crystal & system & theory & remark & result \\
\hline
substitutional N impurity at a lattice site 2.5 Å beneath the (110) surface of Cu & N does not stay on-site when relaxed & r2SCAN+rVV10 on rescaled rev-vdW-DF2 geometries & the same calculation in rev-vdW-DF2 missed its lab check on pure metals; metastable, as a structure with a displaced host atom lies lower & substitution energy (N taken from gaseous NH3 minus 3/2 H2, Cu returned to solid Cu) 3.63 eV; segregation energy (from the like site 3.7 Å deep, negative if this site is favored) -0.09 eV \\
O in place of one Ni atom 4.0 Å below the Ni/Si-terminated NiSi(111) surface & axes b < a < c, O relaxes off the site & r2SCAN+rVV10 on rescaled rev-vdW-DF2 geometries & the same calculation in rev-vdW-DF2 missed its lab check on pure metals; a whole plane shifted sideways, so it may depend on the slab's size & substitution energy (O taken from gaseous H2O minus H2, Ni returned to ferromagnetic solid Ni) 2.13 eV \\
substitutional Cu on one Si site 1.9 Å below the Si-terminated PtSi(011) surface & cell edges b₀ < a₀ < c₀ & r2SCAN+rVV10 on rescaled rev-vdW-DF2 geometries & the same calculation in rev-vdW-DF2 missed its lab check on pure metals & substitution energy (Cu taken from solid Cu, Si returned to solid Si) 0.92 eV; segregation energy (from the like site 5.1 Å deep, negative if this site is favored) 0.43 eV \\
F in place of one Ru atom in the top plane of the stepped Ru(10-15) surface & F relaxes off the site & RPBE on rescaled rev-vdW-DF2 geometries & the same calculation in rev-vdW-DF2 missed its lab check on pure metals & substitution energy (F taken from gaseous HF minus ½ H2, Ru returned to solid Ru) -0.10 eV; segregation energy (from the like site 3.9 Å deep, negative if this site is favored) -4.76 eV \\
Ti substituting for one Si atom at a depth of 2.6 Å in Si-terminated RhSi(011) (MnP structure) & cell edges b₀ < a₀ < c₀ & RPBE on rescaled rev-vdW-DF2 geometries & the same calculation in rev-vdW-DF2 missed its lab check on pure metals & substitution energy (Ti taken from solid Ti, Si returned to solid Si) 0.32 eV; segregation energy (from the like site 4.2 Å deep, negative if this site is favored) -0.76 eV \\
Ti-doped stepped Mo(321) (one dopant atom on the Mo site 0.7 Å below the surface) & - & BEEF-vdW on rescaled rev-vdW-DF2 geometries & the same calculation in rev-vdW-DF2 missed its lab check on pure metals & substitution energy (Ti taken from solid Ti, Mo returned to solid Mo) -0.92 eV; segregation energy (from the like site 4.0 Å deep, negative if this site is favored) -0.11 eV \\
H in place of one Rh atom 4.3 Å below the Rh(111) surface & H sits at the side of the vacancy, whose formation is included & RPBE on rescaled rev-vdW-DF2 geometries & the same calculation in rev-vdW-DF2 missed its lab check on pure metals & substitution energy (H taken from gaseous ½ H2, Rh returned to solid Rh) 1.84 eV \\
Si_Rh defect 0.2 Å beneath the Al/Rh-terminated (110) surface of RhAl & - & BEEF-vdW on rescaled rev-vdW-DF2 geometries & the same calculation in rev-vdW-DF2 missed its lab check on pure metals & substitution energy (Si taken from solid Si, Rh returned to solid Rh) 1.75 eV; segregation energy (from the like site 4.3 Å deep, negative if this site is favored) -1.73 eV \\
Br in place of one Ir atom 2.3 Å below the Al/Ir-terminated IrAl(110) surface & - & rev-vdW-DF2 & this method missed its lab check on pure metals & substitution energy (Br taken from gaseous HBr minus ½ H2, Ir returned to solid Ir) 4.51 eV; segregation energy (from the like site 4.4 Å deep, negative if this site is favored) -1.30 eV \\
Nb in place of one Al atom in the top plane of the Al-terminated RuAl(100) surface & - & rev-vdW-DF2 & this method missed its lab check on pure metals; run without spin, though it may be magnetic & substitution energy (Nb taken from solid Nb, Al returned to solid Al) 1.02 eV; segregation energy (from the like site 5.8 Å deep, negative if this site is favored) 1.20 eV \\
Rh in place of one Ni atom 0.7 Å below the Si-terminated NiSi2(111) surface & - & BEEF-vdW on rescaled rev-vdW-DF2 geometries & the same calculation in rev-vdW-DF2 missed its lab check on pure metals & substitution energy (Rh taken from solid Rh, Ni returned to ferromagnetic solid Ni) -0.46 eV; segregation energy (from the like site 3.8 Å deep, negative if this site is favored) 0.11 eV \\
Sn_Ni defect 4.2 Å beneath the Al/Ni-terminated (110) surface of NiAl & - & rev-vdW-DF2 & this method missed its lab check on pure metals & substitution energy (Sn taken from solid α-Sn, Ni returned to ferromagnetic solid Ni) 3.63 eV \\
chlorine substituted for one titanium atom lying 4.2 Å beneath the aluminum-terminated (110) surface of gamma TiAl & Miller indices in the 4-atom cell setting & BEEF-vdW on rescaled rev-vdW-DF2 geometries & the same calculation in rev-vdW-DF2 missed its lab check on pure metals & substitution energy (Cl taken from gaseous HCl minus ½ H2, Ti returned to solid Ti) 2.45 eV \\
Mg substituting for one Pd atom in the first layer of the Pd(111) surface & - & RPBE on rescaled rev-vdW-DF2 geometries & the same calculation in rev-vdW-DF2 missed its lab check on pure metals & substitution energy (Mg taken from solid Mg, Pd returned to solid Pd) -2.00 eV; segregation energy (from the like site 4.5 Å deep, negative if this site is favored) 0.14 eV \\
I substituting for one Ti atom 4.5 Å beneath the Si-terminated (021) surface of C49-TiSi$_{2}$ & axes a < c < b, I relaxes off the site & r2SCAN+rVV10 on rescaled rev-vdW-DF2 geometries & the same calculation in rev-vdW-DF2 missed its lab check on pure metals; the real surface would probably be partly covered by its own adatoms; a host atom moved far off its site; metastable, as a structure with a displaced host atom lies over 1 eV lower & substitution energy (I taken from gaseous HI minus ½ H2, Ti returned to solid Ti) 6.93 eV \\
single As_Si defect in the first atomic layer of Co/Si-terminated CoSi(100) & - & r2SCAN+rVV10 on rescaled rev-vdW-DF2 geometries & the same calculation in rev-vdW-DF2 missed its lab check on pure metals; the slab may have a lower magnetic state; the clean slab may be magnetic & substitution energy (As taken from gaseous AsH3 minus 3/2 H2, Si returned to solid Si) -0.71 eV \\
Si in place of one W atom 5.1 Å below the Si-terminated tetragonal WSi2(112) surface & - & r2SCAN+rVV10 on rescaled rev-vdW-DF2 geometries & the same calculation in rev-vdW-DF2 missed its lab check on pure metals & substitution energy (Si taken from solid Si, W returned to solid W) 4.02 eV \\
substitutional Ag on one Si site 0.4 Å below the Si-terminated NbSi$_{2}$(10$\bar{1}$2) surface & - & r2SCAN+rVV10 on rescaled rev-vdW-DF2 geometries & the same calculation in rev-vdW-DF2 missed its lab check on pure metals & substitution energy (Ag taken from solid Ag, Si returned to solid Si) 1.30 eV; segregation energy (from the like site 4.1 Å deep, negative if this site is favored) -1.31 eV \\
substitutional Pt at the Mo site 1.5 Å below the Si-terminated Mo$_{3}$Si(110) surface & Pt does not stay on-site when relaxed & r2SCAN+rVV10 on rescaled rev-vdW-DF2 geometries & the same calculation in rev-vdW-DF2 missed its lab check on pure metals & substitution energy (Pt taken from solid Pt, Mo returned to solid Mo) 0.29 eV; segregation energy (from the like site 4.1 Å deep, negative if this site is favored) -0.88 eV \\
Sb substituting for one W atom in the first layer of the W(100) surface & - & rev-vdW-DF2 & this method missed its lab check on pure metals & substitution energy (Sb taken from gaseous SbH3 minus 3/2 H2, W returned to solid W) -3.44 eV; segregation energy (from the like site 4.6 Å deep, negative if this site is favored) -4.51 eV \\
F_Ti defect 3.8 Å beneath the Si/Ti-terminated (0001) surface of Ti$_{5}$Si$_{3}$ & F does not stay on-site when relaxed & RPBE on rescaled rev-vdW-DF2 geometries & the same calculation in rev-vdW-DF2 missed its lab check on pure metals & substitution energy (F taken from gaseous HF minus ½ H2, Ti returned to solid Ti) 3.82 eV \\
Si/Ti-terminated TiSi(210) with one Si atom 5.0 Å below the surface replaced by C & axes b < c < a & BEEF-vdW on rescaled rev-vdW-DF2 geometries & the same calculation in rev-vdW-DF2 missed its lab check on pure metals & substitution energy (C taken from gaseous CH4 minus 2 H2, Si returned to solid Si) 3.04 eV \\
Sb in place of one Si atom in the top plane of the Ru/Si-terminated CsCl-type RuSi(110) surface & Sb does not stay on-site when relaxed & RPBE on rescaled rev-vdW-DF2 geometries & the same calculation in rev-vdW-DF2 missed its lab check on pure metals & substitution energy (Sb taken from gaseous SbH3 minus 3/2 H2, Si returned to solid Si) -1.28 eV; segregation energy (from the like site 4.2 Å deep, negative if this site is favored) -2.81 eV \\
W-doped stepped Ir(211) (one dopant atom on the Ir site 2.2 Å below the surface) & - & BEEF-vdW on rescaled rev-vdW-DF2 geometries & the same calculation in rev-vdW-DF2 missed its lab check on pure metals & substitution energy (W taken from solid W, Ir returned to solid Ir) -1.37 eV; segregation energy (from the like site 4.6 Å deep, negative if this site is favored) -0.33 eV \\